{"formula": "wurtzite Al₀.₆₇Sc₀.₃₃N(0001) film sandwiched between Ti-terminated TiN(111) electrodes under short-circuit conditions", "case": "8 cation planes thick, ordered alloy with zigzag chains of the rarer cation, rock-salt TiN strained to fit the film, abrupt single-domain model, with Pt in place of the metal of the electrode's first plane at its top interface, at the bottom electrode", "xc": "r2SCAN+rVV10", "remark": "this method missed its lab check; the electrode is strained by up to 5.6%; an electrode reconstructed; includes any change in the interface's bonding", "change in electron Schottky barrier height on polarization reversal (P away from minus toward the electrode) [eV]": -1.04, "λ_eff of the electrode/film interface [Å]": -0.041}
{"formula": "a shorted capacitor of polar (Pca21) Hf0.5Zr0.5O2 (001) between Si-ended CoSi2(001) electrodes", "case": "10 cation planes thick, ordered alloy, fluorite-type CoSi2 strained to fit the film, abrupt single-domain model, polarization counted from cubic fluorite", "xc": "PBEsol on r2SCAN+rVV10 geometries", "remark": "the same calculation in r2SCAN+rVV10 missed its lab check; the electrode is strained by up to 5.1%; includes any change in the interface's bonding", "change in electron Schottky barrier height on polarization reversal (P away from minus toward the electrode) [eV]": -0.03}
{"formula": "short-circuited TiN(111)/Hf₀.₅Zr₀.₅O₂(001)/TiN(111) capacitor with a polar Pca2_1 film and Ti-terminated electrodes", "case": "8 cation planes thick, ordered alloy, rock-salt TiN strained to fit the film, abrupt single-domain model, polarization counted from cubic fluorite, with Ta in place of the metal of the electrode's first plane at its top interface, at the bottom electrode", "xc": "PBEsol on r2SCAN+rVV10 geometries", "remark": "the same calculation in r2SCAN+rVV10 missed its lab check; includes any change in the interface's bonding", "change in electron Schottky barrier height on polarization reversal (P away from minus toward the electrode) [eV]": 0.46}
{"formula": "ferroelectric Pca2_1 Hf₀.₅Zr₀.₅O₂(001) film sandwiched between W(110) electrodes under short-circuit conditions", "case": "8 cation planes thick, ordered alloy, bcc W strained to fit the film, abrupt single-domain model, polarization counted from cubic fluorite, with 1/2 O removed and 1/2 F added for each outermost cation at its top interface, at the bottom electrode", "xc": "LDA on r2SCAN+rVV10 geometries", "remark": "the same calculation in r2SCAN+rVV10 missed its lab check; includes any change in the interface's bonding", "change in electron Schottky barrier height on polarization reversal (P away from minus toward the electrode) [eV]": -0.42}
{"formula": "ferroelectric Pca2_1 HfO₂(001) film sandwiched between W(110) electrodes under short-circuit conditions", "case": "8 cation planes thick, bcc W strained to fit the film, abrupt single-domain model, polarization counted from cubic fluorite, with 1 O added for each outermost cation at its top interface, at the bottom electrode", "xc": "TASK on r2SCAN+rVV10 geometries", "remark": "the same calculation in r2SCAN+rVV10 missed its lab check; includes any change in the interface's bonding", "change in electron Schottky barrier height on polarization reversal (P away from minus toward the electrode) [eV]": -0.61}
{"formula": "ferroelectric Pca2_1 Hf₀.₅Zr₀.₅O₂(111) film sandwiched between Ru(0001) electrodes under short-circuit conditions", "case": "6 cation planes thick, ordered alloy, hcp Ru strained to fit the film, abrupt single-domain model, polarization counted from cubic fluorite, with Pt in place of the metal of the electrode's first plane at its top interface, at the bottom electrode", "xc": "RPBE on r2SCAN+rVV10 geometries", "remark": "the same calculation in r2SCAN+rVV10 missed its lab check; includes any change in the interface's bonding", "change in electron Schottky barrier height on polarization reversal (P away from minus toward the electrode) [eV]": -0.21}
{"formula": "wurtzite Al₀.₆₇Sc₀.₃₃N(0001) film sandwiched between two Mo(110) electrodes under short-circuit boundary conditions", "case": "8 cation planes thick, ordered alloy with zigzag chains of the rarer cation, at -2% biaxial strain, bcc Mo strained to fit the film, abrupt single-domain model", "xc": "TASK on r2SCAN+rVV10 geometries", "remark": "the same calculation in r2SCAN+rVV10 missed its lab check; the electrode is strained by up to 6.3%; includes any change in the interface's bonding", "change in electron Schottky barrier height on polarization reversal (P away from minus toward the electrode) [eV]": -0.69}